Simulation summary

Crystal & System & Theory & Hirshfeld charge q(Ni) [e] & Hirshfeld charge on each 2-dimethylaminoethoxo ligand [e] & Hirshfeld spin population ρ$_{spin}$(Ni) & Hirshfeld spin population on each 2-dimethylaminoethoxo ligand \\
\hline
gaseous Ni(dmae)2⁺ & doublet, cation of: bis(2-dimethylaminoethoxo)nickel & ωB97X-D3(BJ) & 0.37 & 0.32 & 0.70 & 0.15 \\